First-principles data

| formula | case | functional | shortest F-Ru bond length between adsorbate and surface [angstrom] |
|---|---|---|---|
| XeF₂ on clean Ru(0001) | coverage 0.99 per nm², reacted: split into Xe (on Ru) and 2 × F (on Ru), 2 Xe-F bonds opened | vdW-DF2 | 2.29 |